Simulation summary

r2SCAN+rVV10//rev-vdW-DF2 run on CHCHCCHCHC* fragmentation step giving CHCCHCHC* + CH* on an Ni(111) slab (remark: not checked against measurements) finished: reaction energy with each species adsorbed separately = 0.00 eV
r2SCAN+rVV10 run on one In atom on free-standing pristine monolayer h-BN, where it lands, in a periodic sheet of 72 atoms finished: energy of the highest occupied state referenced to the atom-side vacuum level = -2.97 eV, lowest unoccupied eigenvalue aligned to the electrostatic vacuum potential on the atom's side = -2.40 eV
HSE06 on r2SCAN geometries run on a-In–Ga–Zn–O with cation ratio In:Ga:Zn = 1:3:2, Ga atom (bonded to 4 O; 3.59 Å from the defect) at an O vacancy holding two H (charge +2; as one H on metal and a hydroxyl; the missing O was bonded to 2 In, 1 Ga and 1 Zn; nearest metals Ga at 1.7 Å, In at 2.2 Å, Zn at 2.6 Å, In at 2.7 Å and Ga at 3.7 Å) (remark: such values missed their lab check; a learned potential made the glass) finished: ⁷¹Ga NMR quadrupolar coupling parameter C_Q = -20.0 MHz
PBE0-D3(BJ)//ωB97X-D3(BJ) run on electron-impact polar dissociation of BrCl gas to Cl⁻ + Br⁺ (remark: not checked against measurements) finished: thermochemical threshold at 0 K = 10.47 eV
r2SCAN-D4//ωB97X-D3(BJ) run on gas-phase EI fragmentation pathway MoOI2 + e⁻ → MoOI + I⁺ + 2e⁻ (remark: not checked against measurements; includes a large, rough spin-orbit shift) finished: thermochemical threshold at 0 K = 13.55 eV
transition-state theory on rev-vdW-DF2//r2SCAN+rVV10 run on amorphous HfO2 with 6.7×10¹⁴ OH/cm², reaction O-[C3H9Si]* + Hf(MeCp)2Me2 → O-Hf(MeCp)2Me* + [C3H9Si]Me (Hf(MeCp)2Me2 = dimethylbis(methylcyclopentadienyl)hafnium) at a full inhibitor layer of (dimethylamino)trimethylsilane (bound by SiMe3(NMe2) + H* → SiC3H9* + C2H7N; 2.5 per nm²), 1.19 nm² surface unit cell, gas-phase pressure of 10 Pa (remark: not checked against measurements; from a constrained structure, not a true saddle; one patch of a glass that a learned potential made; with estimated vibrations) finished: log10(k/s⁻¹) from the adsorbed state at 250 °C = -25.1
a collision-limit estimate on ωB97M-V//PBE0-D3(BJ) run on gas-phase reaction Si(NEt2)(OMe)3 → Si(OMe)3 + NEt2 (remark: not checked against measurements) finished: upper-limit estimate of log10(k∞ / s⁻¹) at T = 200 °C = -27.2, upper-limit estimate of log10(k∞ / s⁻¹) at T = 300 °C = -18.9, upper-limit estimate of log10(k∞ / s⁻¹) at T = 400 °C = -13.1
PBEsol run on layered hexagonal (held flat) ZnO with Sr on 8.33% of the cation sites, stress-free, one quasi-random Zn44Sr4O48 cell (remark: the same calculation in HSE06 missed its lab check) finished: calculated energy gap (counting any defect levels) = 1.05 eV
PBE0-D3(BJ)/SMD//B3LYP-D4 run on Si–N bond cleavage by aqueous HF2⁻ in the silicon nitride cluster model Si(NH2)2F-NH2, associative pathway, 3 additional explicit waters, etchant concentration 1 mol/L (remark: this method missed its lab check; the change with temperature is unreliable; ωB97M-V's Si-N barriers are far below those from measured etch rates) finished: log10 of the Eyring rate constant per bond (s⁻¹) at 80 °C and 1 M etchant = 5.2
DD-PBE0 run on N_O defect in a-In-Ga-Zn-O with a cation ratio of In:Ga:Zn = 5:1:6, at an O site with original In–O bond lengths of 1.99, 2.19, 2.20 and 2.24 Å (remark: a learned potential made the glass; not checked against measurements, and a related check on crystals missed; a single hole may be bound too weakly; one site in one model) finished: U_eff = -0.89 eV
ωB97M-V//r2SCAN+rVV10 run on hydroxylated m-ZrO2(-111), bridging OH coverage 4.5 nm⁻², reaction O-H* + MoO2Cl2 → O-MoO2Cl* + HCl at a full inhibitor layer of butanethiol (bound by BuSH + OH* → C4H9S* + H2O; 3.0 per nm²), less one molecule per cell,, lateral cell area: 1.33 nm² (remark: not checked against measurements; the separated products may be too high) finished: energy of the separated products relative to the separated reactants = -0.37 eV
r2SCAN+rVV10 run on anatase-type TiO2 containing 1 oxygen vacancy and 1 Ti-site Be for every 16 formula units, most stable arrangement identified, P1 cell fully relaxed at 0 GPa (remark: not checked against measurements) finished: fractional contribution of oxygen to the valence band edge = 0.97, proportion of the conduction band edge derived from titanium states = 0.97
LAK ΔSCF on r2SCAN geometries run on a-InGaZnO4, Zn atom (neighbours O at 1.97, 1.99, 2.01, 2.09 and 2.30 Å; nearest metal Ga at 2.95 Å; 2.18 Å from the defect) at interstitial H (charge +1; as a hydroxyl; nearest metals Zn at 2.2 Å, Zn at 2.4 Å, Zn at 2.7 Å, In at 2.7 Å and In at 2.9 Å) (remark: not checked against measurements; a learned potential made the glass; without the cell's charged background, about 0.2 eV higher per unit of positive charge) finished: Zn 2p chemical shift in binding energy, referenced to the average of all Zn sites in the defect-free film = 0.13 eV
harmonic transition-state theory on RPBE//rev-vdW-DF2 run on Si3H8(ads) → SiH3SiH2SiH2(ads) + H(ads) on Si-terminated IrSi(011) (axes b < a < c) (remark: an adsorbate has partly split; it probably has a faster way to split; no saddle was found on the path) finished: log10 of the reverse rate constant in s⁻¹ at 300 °C, per site at unit coverages = -0.7
ωB97M-V//PBE0-D3(BJ) run on gas-phase reaction B(vinyl)3 → BH(vinyl)2 + C2H2 (remark: not checked against measurements) finished: molar enthalpy of reaction, Δ_rH_m, at 298 K = 188.6 kJ mol⁻¹, free energy change ΔG for the reaction at 298 K, 1 bar = 145 kJ mol⁻¹, free energy change ΔG for the reaction at 500 K, 1 bar = 112 kJ mol⁻¹, free energy change ΔG for the reaction at 700 K, 1 bar = 80 kJ mol⁻¹
HSE06 on r2SCAN+rVV10 geometries run on polar orthorhombic (Pca21) ZrO2 with Ca on 3.12% of the cation sites and compensating vacancies on 1.56% of the O sites, (001) film at -3% biaxial strain, one quasi-random Zr31CaO63 cell (remark: not checked against measurements) finished: calculated energy gap (counting any defect levels) = 5.08 eV